Calculated properties

1. VNaK2S4 (Pmn21): r2SCAN+rVV10 enthalpy of formation -1.3 eV/atom
2. Ti10VSb5 (I422): r2SCAN total magnetic moment per atom 0.0 μB per atom